(010)-oriented monoclinic Ge₅Te₆ surface (C2/m, no. 12) by DFT-r2SCAN => surface formation energy 0.08 J/m2
tetragonal Tl₂SeBr₄ (I4/mmm, no. 139), gap: HSE06, wavelength: 589, thickness: 500 by r2SCAN with independent particles and HSE06's gap, at long wavelengths => n(0) (IPA) 2.25, long-wavelength birefringence in the independent-particle approximation 0.412
(101)-oriented monoclinic Ru₂GeP surface (P2₁/m, no. 11) by DFT-r2SCAN => electron work function 5.01 eV
triclinic Ca₃Al₂O₆ (tricalcium aluminate) (P1, no. 1) by a fit to the RPA's screening (on r2SCAN's bands) => screening wave vector 1.34 Å⁻¹
rhombohedral In₃AsS₃ (R3m, no. 160) by DFT-HSE06 => computed E_gap 1.69 eV
trigonal Bi₂Te (P3̄m1, no. 164) by optB86b-vdW => E_form -0.12 eV per atom
tetragonal AuPb₃ (I4̄2m, no. 121) by G₀W₀@r2SCAN => excited-electron lifetime at 2 eV from one-shot GW 10.4 fs, electron inelastic mean free path λ at 2 eV in the G0W0 approximation 6.0 nm, electron inelastic mean free path λ at 5 eV in the G0W0 approximation 0.79 nm, inelastic lifetime τ of 2 eV holes in the G0W0 approximation 7.3 fs, hole λ_inel (2 eV, G₀W₀) 3.0 nm
orthorhombic Cs₂P₂S₆ (Immm, no. 71), temperature: 900, bands: hse06, doping: 19 by Boltzmann transport with scattering in proportion to the density of states (r2SCAN's bands fitted to HSE06's, with spin-orbit coupling) => thermoelectric power for 10¹⁹ electrons/cm³ at 900 K in the DOS scattering model -486 μV K⁻¹, Seebeck coefficient at 900 K and a hole concentration of 10¹⁹ cm⁻³ (scattering rate proportional to the DOS) 514 μV K⁻¹
tetragonal ordered GaSb₀.₅As₀.₅ (I4̄2d, no. 122) by HSE06+D3 => total magnetic moment per atom 0.00 Bohr magnetons per atom
Ta4FeGa (P4/mmm) by DFT-r2SCAN => E_form -0.03 eV per atom
orthorhombic Na₂SiS₃ (Cmc2₁, no. 36) by r2SCAN+rVV10 => mass per unit volume 2.01 g/cm³, E_hull (compound itself excluded from the hull) 38 meV/atom, cohesive energy per atom 3.87 eV per atom
cubic RbBi₂ (Fd3̄m, no. 227) by G₀W₀@r2SCAN => quasiparticle band narrowing at the Fermi energy (G₀W₀ on top of r²SCAN) 2 %, occupied bandwidth from G₀W₀ on top of r²SCAN 5.19 eV, quasiparticle residue ZF at the Fermi surface in G₀W₀ starting from r2SCAN 0.721
tetragonal Cu₃SbTe₄ (I4̄2m, no. 121) by r2SCAN+rVV10 => total magnetic moment per atom 0.00 Bohr magnetons per atom
cubic Ag₃AsO₄ (silver arsenate) (P4̄3n, no. 218) by DFT-r2SCAN => E_form -0.75 eV per atom; vs expt.: formation enthalpy = -634 kJ/mol (cubic, 298 K)
tetragonal Al₂SiTe (I4̄2d, no. 122) by r2SCAN with independent particles and HSE06's gap, where absorption reaches 1 per μm (remark: 0.98 eV above the gap) => threshold energy hν for an absorption coefficient of 1 per micron 2.50 eV
Ca4Ta2O9 (P-3c1) by DFT-HSE06 => static dielectric constant 12.6; vs expt.: Ca4Ta2O9 (phase not stated): static permittivity = 22 (ceramic, at microwave frequency)
rhombohedral Er₅Zr₃N₈ (R3̄m, no. 166) by DFT-r2SCAN => average volume per atom 13.1 A^3/atom
trigonal Ca₂TeCl₂ (P3̄m1, no. 164) by r2SCAN+rVV10 => mass per unit volume 3.35 g/cm³, E_hull (compound itself excluded from the hull) 31 meV/atom, cohesive energy per atom 4.34 eV per atom
monoclinic Zr₂NbC₂ (C2/m, no. 12) by DFT-r2SCAN => average volume per atom 14.8 A^3/atom
tetragonal TiOF (titanium(III) oxyfluoride) (P4/mmm, no. 123) by rev-vdW-DF2 => E_form -3.26 eV per atom
monoclinic ordered CdSnAs₀.₅P₁.₅ (C2, no. 5) by strained cells' levels (r2SCAN, without spin-orbit coupling) => electron deformation potential 5.9 eV
monoclinic LiZn₂F₅ (C2/c, no. 15) by DFT-r2SCAN => mass per unit volume 4.40 g/cm³, E_hull (compound itself excluded from the hull) 28 meV/atom, cohesive energy per atom 3.82 eV per atom
monoclinic Bi₂MgSnO₆ (P2₁/c, no. 14), temperature: 300 by Boltzmann equation in the hybrid HSE06 => κl,avg (HSE06, T = 300 K) 1.3 W/m·K, lattice thermal conductivity along the least conductive direction at 300 K (BTE, HSE06) 1.26 W/m·K, ratio of maximum to minimum directional lattice thermal conductivity at 300 K from the Boltzmann transport equation with HSE06 1.10, mode-averaged relative phonon linewidth ⟨Γ/ω⟩ (HSE06 + BTE, 300 K) 7.35 %, coherence fraction κC/κL at 300 K (HSE06, BTE) 44.03 %
tetragonal NiGeTeO₆ (P4₂nm, no. 102), gap: HSE06, wavelength: 413, thickness: 200 by r2SCAN+U with independent particles and HSE06's gap, where absorption reaches 1 per μm (remark: 0.77 eV above the gap) => threshold energy hν for an absorption coefficient of 1 per micron 3.47 eV
monoclinic Nd₂O₂(O₂) (C2/m, no. 12) by DFT-r2SCAN => incompressibility 141 GPa
cubic Mg₃FeO₄ (Pm3̄m, no. 221) by r2SCAN+U => average volume per atom 9.6 A^3/atom
tetragonal ordered MgSe₀.₂S₀.₈ (I4/m, no. 87), temperature: 600, bands: hse06, carriers: electrons, doping: 19 by strained cells' stresses (r2SCAN+rVV10) => longitudinal modulus used as AMSET input 153 GPa
tetragonal Cu₃BS₄ (I4̄2m, no. 121) by phonons alone in PBEsol, at 300 K => electron MFP at 300 K 7.7 nm
Ta2SbS10 (P21212) by r2SCAN+D4 => total magnetic moment per atom 0.00 Bohr magnetons per atom
rhombohedral ordered Bi₂Te₁.₅Se₁.₅ (R3m, no. 160) by HSE06+D3 => computed E_gap 0.40 eV
rhombohedral Ni₂FeSbO₆ (R3, no. 146) by DFT-HSE06 => computed smallest valence-to-conduction band separation at the same k-point 3.30 eV
tetragonal K₂Ga₃ (I4/mmm, no. 139), start: r²SCAN by G₀W₀@r2SCAN => G0W0-corrected r2SCAN minimum direct band gap 1.00 eV, smallest vertical gap minus band gap by single-shot GW on r2SCAN orbitals 0.12 eV